TaNi₆Sn (P4/mmm, tetragonal) by r2SCAN+rVV10 => DOS near EF (about ±0.2 eV) 0.544 states/eV per atom
Lu4SnC2Sb (P-6m2) by HSE06 => DOS near EF (about ±0.2 eV) 0.227 states/eV per atom, shear modulus (VRH average) 62.67 GPa, VRH Young's modulus 153.7 GPa, C11 173.3 GPa, C12 54.64 GPa, C13 47.53 GPa
Ta₂V₂CN₃ (P3m1, trigonal) by HSE06 => DOS near EF (about ±0.2 eV) 0.287 states/eV per atom
titanium monosulfide (P-6m2, hexagonal) by HISS+SOC => DOS near EF (about ±0.2 eV) 0.089 states/eV per atom
SrAgIn (Imm2, orthorhombic) by LDA => DOS near EF (about ±0.2 eV) 0.582 states/eV per atom
Ta₂GaC (R-3m, rhombohedral) by vdW-DF => DOS near EF (about ±0.2 eV) 0.462 states/eV per atom, mean magnitude of the group velocity on the Fermi surface 5.054 10⁵ m/s
Ca2CoNiIn4 (Amm2), on the lattice of Ca2NiAuIn4 by PBEsol => DOS near EF (about ±0.2 eV) 0.672 states/eV per atom, spin polarization P close to the Fermi level -15.35 %, maximum local spin moment 0.409 μ_B
L12-ordered Ni₃Co, +2.4% biaxial strain in the (001) plane, other dimensions held by r2SCAN+rVV10 (remark: doubtful: the cells may be in different spin or electronic states, so their differences needn't come from the stated change) => DOS near EF (about ±0.2 eV) 1.139 states/eV per atom, mean magnitude of the group velocity on the Fermi surface 2.759 10⁵ m/s, spin polarization P close to the Fermi level -76.10 %, maximum local spin moment 2.077 μ_B, total energy per atom referenced to zero strain 15.04 meV/atom, average in-plane stress (tensile positive) 8.329 GPa [observed: unstrained Ni3Co (Fm-3m): ordered moment = 1.9 μB (for Co, neutron diffraction)]
WFe3Si2 (P4/mmm) by revTPSS => DOS near EF (about ±0.2 eV) 0.471 states/eV per atom
Hf₂Sn (Cmmm, orthorhombic), -1% biaxial strain in the (100) plane by r2SCAN-L => DOS near EF (about ±0.2 eV) 0.657 states/eV per atom
La3YO (Pm-3m), at 1.5 GPa by AM05 => DOS near EF (about ±0.2 eV) 0.821 states/eV per atom
BaCoNiSb₂ (I-4m2, tetragonal) by LAK => DOS near EF (about ±0.2 eV) 0.544 states/eV per atom, spin polarization P close to the Fermi level -10.64 %, maximum local spin moment 1.769 μ_B
HfAu₄Zn₃ (P4/mmm, tetragonal) by N12 => DOS near EF (about ±0.2 eV) 0.419 states/eV per atom
VWIrPt (Pmmm) by MS0 => DOS near EF (about ±0.2 eV) 0.468 states/eV per atom, mean magnitude of the group velocity on the Fermi surface 6.083 10⁵ m/s
IrPtAl₂ (P4/mmm, tetragonal) by HSE06 => DOS near EF (about ±0.2 eV) 0.164 states/eV per atom, mean magnitude of the group velocity on the Fermi surface 12.78 10⁵ m/s, shear modulus (VRH average) 116.3 GPa, VRH Young's modulus 298.9 GPa, C11 367.7 GPa, C12 181.3 GPa
RhNi (P4/mmm, tetragonal) by MVS => DOS near EF (about ±0.2 eV) 1.665 states/eV per atom, mean magnitude of the group velocity on the Fermi surface 3.196 10⁵ m/s
W₅Mo (P4/mmm, tetragonal) by LDA (VWN) => DOS near EF (about ±0.2 eV) 0.513 states/eV per atom
hexagonal close-packed barium by r2SCAN-L => DOS near EF (about ±0.2 eV) 1.720 states/eV per atom, mean magnitude of the group velocity on the Fermi surface 2.467 10⁵ m/s
ZrTa (P4/nmm, tetragonal) by HSE06 => DOS near EF (about ±0.2 eV) 1.009 states/eV per atom, mean magnitude of the group velocity on the Fermi surface 4.319 10⁵ m/s, shear modulus (VRH average) 55.26 GPa, VRH Young's modulus 144.3 GPa, C11 201.4 GPa, C12 84.03 GPa
LaAu5 (F-43m) by HSE06 => DOS near EF (about ±0.2 eV) 0.456 states/eV per atom
AgCu₃Al₂ (P3m1, trigonal) by HSE06 => DOS near EF (about ±0.2 eV) 0.248 states/eV per atom
TiAl2Si (Cmcm) by SCAN+rVV10 => DOS near EF (about ±0.2 eV) 0.293 states/eV per atom
Pd4Au (Immm) by r²SCAN => DOS near EF (about ±0.2 eV) 1.731 states/eV per atom
CaIn₃ (Pm-3m, cubic) by MS1 => DOS near EF (about ±0.2 eV) 0.455 states/eV per atom
Ni₂CuIn (I-4m2, tetragonal) by LDA (VWN) => DOS near EF (about ±0.2 eV) 0.577 states/eV per atom, mean magnitude of the group velocity on the Fermi surface 4.955 10⁵ m/s
Zr₃Nb₃Ir₂ (R32, rhombohedral) by WC => DOS near EF (about ±0.2 eV) 0.818 states/eV per atom
PbSi₃C₃Sn (Pm, monoclinic), -1% biaxial strain in the (001) plane by HSE06 => DOS near EF (about ±0.2 eV) 0.236 states/eV per atom, total energy per atom referenced to zero strain 2.881 meV/atom, average in-plane stress (tensile positive) -2.887 GPa
Ag₃CuNi₂Sn₂ (Amm2, orthorhombic) by LDA => DOS near EF (about ±0.2 eV) 0.481 states/eV per atom
IrPt2Fe (Pmmm) by HSE06 (remark: not the ground state) => DOS near EF (about ±0.2 eV) 0.415 states/eV per atom, spin polarization P close to the Fermi level -24.29 %, maximum local spin moment 3.650 μ_B
ZrTiSi (I4/mmm, tetragonal), +2.4% biaxial strain in the (001) plane by WC => DOS near EF (about ±0.2 eV) 1.110 states/eV per atom
AlYGaSn (Pmmm, orthorhombic) by r²SCAN (remark: doubtful) => DOS near EF (about ±0.2 eV) 0.294 states/eV per atom
V₄Cr (R-3m, rhombohedral) by mTASK => DOS near EF (about ±0.2 eV) 1.240 states/eV per atom